La1 Nb1 O6 Ti1 (space group P-31c) | DD-PBE0 | calculated smallest valence-to-conduction band gap at the same k-point: 5.582 eV
Cd1 S3 Zn2 (space group Cmc21) | HSE06@PBE | calculated smallest valence-to-conduction band gap at the same k-point: 2.831 eV
Ca3 Se1 Te2 (space group P-3m1), on the lattice of Ca3STe2 | M06-SX | calculated smallest valence-to-conduction band gap at the same k-point: 3.516 eV | hole effective mass (harmonic mean over directions): 0.353 mₑ
C3H6Cl6Si3 (space group P-1) | HSE06+D3(BJ) | calculated smallest valence-to-conduction band gap at the same k-point: 6.775 eV | hole effective mass (harmonic mean over directions): 2.780 mₑ
CdIn2SiO6 (space group R3) | evGW0@r2SCAN | calculated smallest valence-to-conduction band gap at the same k-point: 2.946 eV
C2HCl5 (space group Pnma), at 0.5 GPa | HSE06+D3 | calculated smallest valence-to-conduction band gap at the same k-point: 6.303 eV
Au1 F6 Ga1 Na2 (space group C2/m), +1% biaxial strain in the (100) plane | HSE06 | calculated smallest valence-to-conduction band gap at the same k-point: 4.728 eV | energy relative to the unstrained structure: 0.152 meV atom⁻¹ | mean in-plane stress σ∥ (positive = tensile): 0.487 GPa
Sn4SO7 (space group R3) | CAM-B3LYP | calculated smallest valence-to-conduction band gap at the same k-point: 4.493 eV | median optical excitation energy: 11.67 eV
Sb4 Sr1 (space group P21/c) | HSE06 | calculated smallest valence-to-conduction band gap at the same k-point: 1.034 eV
RbBe4As3 (space group P4/mmm) | sX-LDA | calculated smallest valence-to-conduction band gap at the same k-point: 1.185 eV
C6H2Cl2N2O (space group P212121) | TASK | calculated smallest valence-to-conduction band gap at the same k-point: 2.469 eV
Mg1 O1 (space group P3m1), on the lattice of ZnO | r2SCAN | calculated smallest valence-to-conduction band gap at the same k-point: 4.313 eV; vs expt.: unstrained Mg1 O1 (cubic, Fm-3m): band gap = 7.5 eV